{"compound": "tetragonal BCoMgNi2", "space_group": "P4/mmm", "method": "PET-OMat-S (machine-learned potential)", "lowest zone-centre optic mode frequency (negative when imaginary) [cm^-1]": 100.2}